Calculated properties

At the GGA-PBEsol level, the scandium titanium nitride Sc2TiN3 (space group Immm) shows an electron-phonon coupling constant λ of 0.368 and an electron mean free path λ (300 K) of 9.069 nm.
According to HSE, Ga3BP4 (space group R3m) (remark: doubtful: it includes the strain energy of another functional's geometry) has a ΔH_f of -0.31 eV atom⁻¹.
At the B1WC level, KLiRbIrH6 (space group F-43m) shows a calculated smallest direct gap of 4.842 eV.
At the r²SCAN level, Mg3Sb2O8 (space group R-3m) shows a lowest zone-center optical phonon frequency (negative if imaginary) of 124.7 cm⁻¹, a mean electronic dielectric constant ε_∞ of 3.434, a long-wavelength index of refraction (isotropic average) of 1.853 and a signed birefringence (n_ε − n_ω) of 0.060.
According to GGA-PBEsol, the cesium zinc indium fluoride CsZnInF6 (space group P312) has a m_e* of 0.61 mₑ.
According to GGA-PBEsol, ordered Hf0.25Ti0.75Se2 (space group P1) has a ΔH_f of -1.04 eV atom⁻¹.
At the Stillinger-Weber (force field) level, Hg5SSeTe3 (space group Cm) shows an incompressibility of 48 GPa.
At the OFR2 level, Cu5InTe (space group P4/mmm) shows a ΔH_f of 0.07 eV atom⁻¹.